DFT results

crystal & space group & system & method & remark & result & experiment \\
\hline
Al4ZnAs4S & #160 & +2.4% (0001) biaxial strain & DFT (PBEsol) & doubtful & total (electronic + ionic) dielectric constant 11.9 & - \\
SrSi2 & #212 & - & r2SCAN meta-GGA & - & density ρ 3.415 g/cm3; mean nearest-neighbor separation 2.682 Å; a-axis length 6.539 Å; avg. NN distance at the Sr site (8 neighbors) 3.289 Å & density 3.35 g/cm³ (cubic), a = 6.54 Å (SrSi2 type) \\
Ag2BaSiSe4 & #121 & +0.5% (001) biaxial strain & HISS & without LO-TO splitting & highest phonon wavenumber at q = 0 (without LO–TO splitting) 432 1/cm & - \\
ordered Hg0.6Mg0.4Se & #160 & - & SevenNet-0 (machine-learned potential) & - & lowest optical phonon frequency at Γ (imaginary shown as negative) 17.42 1/cm & - \\
MgHgZn2Te4 & Cm & - & DFT-LDA & - & formation energy -0.34 eV atom⁻¹ & - \\
TiSiC2 & #8 & - & DFT (PBEsol) & doubtful & orientationally averaged electronic relative permittivity ε_r,∞ 12.99; n_∞ (orientational average) 3.604 & - \\
Cu2WTa & #6 & - & r2SCAN meta-GGA & - & polycrystalline Poisson's ratio ν (Hill average) 0.407; longitudinal wave velocity of the polycrystalline aggregate 4.303 km/s; shear sound speed (polycrystalline) 1.700 km/s; Debye temperature (elastic) 236.8 K & - \\
AgAuZr2 & #25 & - & DFT (PBEsol) & - & polycrystalline Poisson's ratio ν (Hill average) 0.377; longitudinal wave velocity of the polycrystalline aggregate 4.053 km/s; shear sound speed (polycrystalline) 1.799 km/s; Debye temperature (elastic) 226.6 K & - \\
AlIn6As7 & #160 & - & r2SCAN meta-GGA & - & density ρ 5.321 g/cm3; mean nearest-neighbor separation 2.600 Å; a-axis length 4.275 Å; lattice constant c 73.36 Å; avg. NN distance at the As site (4 neighbors) 2.619 Å & - \\
CdLiCl3 & #221 & - & DFT (PBEsol) & - & cell volume per atom 26.8 Å3/atom & - \\
PtNiSi & P3m1 & - & r2SCAN meta-GGA & - & cell volume per atom 13.4 Å3/atom & - \\
PbAlRe & #107 & - & DFT (PBEsol) & - & lowest optical phonon frequency at Γ (imaginary shown as negative) 103.8 1/cm & - \\